Computed values

| Crystal | Symmetry | Theory | Remark | m$_{e}$* [m₀] |
|---|---|---|---|---|
| BiLi$_{2}$IO$_{6}$ | Fm$\bar{3}$m | GGA-PBEsol | - | 0.28 |
| Sr2MgPbS4 | P2/m | r²SCAN | - | 0.38 |
| InLaSe$_{2}$ | Pmn2$_{1}$ | HISS | - | 1.78 |
| Sr$_{3}$Ra$_{3}$SO$_{5}$ | Cm | GGA-PBEsol | doubtful | 0.29 |
| Ga$_{5}$In$_{2}$P$_{3}$As$_{4}$ | R3m | r²SCAN | - | 0.07 |
| PdRb$_{2}$F$_{3}$Cl | Amm2 | HISS | doubtful | 1.80 |
| Zn$_{3}$MgSTe$_{3}$ | Pm | rMGGAC | - | 0.24 |
| ZnLa$_{2}$O$_{4}$ | I4/mmm | PBEsol+SOC | - | 0.31 |
| Ag$_{4}$SrBa$_{3}$S$_{6}$ | Cm | GGA-PBEsol | - | 0.24 |
| ordered In$_{0.875}$Al$_{0.125}$P | F$\bar{4}$3m | HSE | - | 0.11 |
| CdBaF$_{4}$ | Cmcm | MS-B86bl | - | 0.56 |
| SnMgGe$_{2}$O$_{4}$ | I4mm | r2SCAN+rVV10 | - | 0.42 |
| H4MgCdO4 | P1 | r2SCAN+D3(BJ)-ATM | - | 0.38 |
| Ba$_{2}$BN$_{2}$H | R$\bar{3}$m | r²SCAN | - | 1.04 |
| VKBr$_{4}$Cl$_{2}$ | I$\bar{4}$m2 | DFT-LDA | - | 1.55 |
| AgSrAsO$_{4}$ | Cmcm | optB88-vdW | - | 0.34 |